Calculated properties

* amorphous InGaZnO4 of low density (5.24 g/cm³), O atom (neighbours Ga at 1.87 Å (which has 3 O), In at 2.11 Å (4 O), In at 2.22 Å (4 O); 2.26 Å from the defect) at an O vacancy holding one H (charge +1; as H on metal; the missing O was bonded to 1 In, 1 Ga and 1 Zn; nearest metals Ga at 1.6 Å, Zn at 2.1 Å, In at 2.5 Å, Zn at 3.0 Å and In at 3.6 Å): r2SCAN (remark: such values missed their lab check; a learned potential made the glass; the sign means little, as η is near 1) quadrupole coupling C_Q of ¹⁷O -3.73 MHz, field-gradient asymmetry η 0.91